Calculated properties

RPBE//rev-vdW-DF2 gives SiH3Cl* dissociation into SiH2Cl* and H* on the Si-terminated (112) surface of tetragonal MoSi2 with 6.5 preadsorbed Br atoms per nm² (simulation cell of 1.24 nm² in the surface plane) (remark: the layer has a lower arrangement that the search missed; the barrier may be too high, as the path starts above the reactants' lowest state; the surface itself rearranges; the layer rearranges into a higher form than its reference, and a lower one may exist; it binds differently on the clean surface) a TS energy shift, covered minus clean surface, gas-referenced of 1.50 eV.